DFT results

At the r2SCAN+rVV10 level, HCl adsorbed on amorphous SiO2 with 4.1 F per nm² (coverage 0.69 per nm², intact) (remark: one small patch, and a learned potential made the glass; the surface is metastable, as it has a lower form) shows a shortest H-bond distance r(H···F), adsorbate Cl-H donor of 2.16 angstrom and a largest Cl-H bond length change upon adsorption of 0.006 angstrom.